Calculated properties

Calculations on N occupying the oxygen site in underdense a-InGaZnO4 (ρ = 5.24 g cm⁻³) (in place of an O atom that was bonded to two Zn (2.02, 2.04 Å) and two In (2.22, 2.23 Å)) with HSE06 (remark: a learned potential made the glass; not checked against measurements, and a related check on crystals missed; a single hole may be bound too weakly; one site in one model) yield a trap depth Ec − Et (0/-) of 1.28 eV and a trap level Et − Ev (0/-) of 1.38 eV.